Computed values

Calculations on tetragonal Mg6ZnMnO8 (space group P4/mmm, no. 123) with r2SCAN+U yield a rms displacement along one axis at 298 K (Mg) of 0.067 Å, a rms displacement along one axis at 298 K (Zn) of 0.067 Å, a rms displacement along one axis at 298 K (Mn) of 0.063 Å and a rms displacement along one axis at 298 K (O) of 0.066 Å.

With r2SCAN+rVV10, we obtain for orthorhombic Ba2ZnSb2 (space group Ibam, no. 72) (for T = 300 K) a lattice thermal conductivity of 1.7 W/(m K), an isotopically pure lattice thermal conductivity of 1.7 W/(m K), a lattice thermal conductivity in 100 nm grains of 1.2 W/(m K), a lattice thermal diffusivity of 1.5 mm²/s, an isochoric heat capacity of 1.14 MJ/(m³ K) and a heat capacity weighted anharmonic linewidth percent of frequency of 1.7.

With r2SCAN + SOC, we obtain for conduction electrons in triclinic ZnS2O7 (space group P-1, no. 2) a highest power factor over relaxation time (300 K) of 3.1 ×10¹⁰ W/(m K² s), a highest power factor over relaxation time (600 K) of 8.5 ×10¹⁰ W/(m K² s) and a highest power factor over relaxation time (900 K) of 15 ×10¹⁰ W/(m K² s).

With DFT (r2SCAN), we obtain for orthorhombic Zn2InPN4 (space group Pmn21, no. 31) a band gap's slope at 300 K of -0.42 meV/K, a band gap's zero point shift of -266 meV, a band gap's shift at 300 K of -334 meV, a band gap's change from 0 to 300 K of -68 meV and a mean electronic permittivity of 5.40.